DFT results

YCuOSe [P4/nmm], Ni substituting for Cu, 1 in 8 by SCAN0 (remark: doubtful: the run may have ended in a false, metastable or unconverged electronic or spin state) => calculated max. energy gap near EF 1.358 eV, calculated gap between the highest occupied and lowest unoccupied levels 0.000 eV [measured: undoped YCuOSe (tetragonal, P4/nmm): optical gap 2.58 eV (powder, direct, diffuse reflection)]
Ta₂CrS₅Se [Cm, no. 8], P_Se, 1 in 4 by vdW-DF-cx (remark: doubtful: it includes the strain energy of another functional's geometry) => ΔE_sub 1.50 eV
V₂Ru₃Ir₃ [Pm, no. 6], Vac_Ir⁰ (site 2 of 3), 32-atom cell, from the pure elements by SevenNet-l3i5 (machine-learned potential) => formation enthalpy 2.57 eV
BaAgInP2 [C2/m], neutral Ba vacancy, 30-atom cell, from the pure elements by DFT-HSE06 (remark: doubtful: it includes the strain energy of another functional's geometry) => formation enthalpy 4.31 eV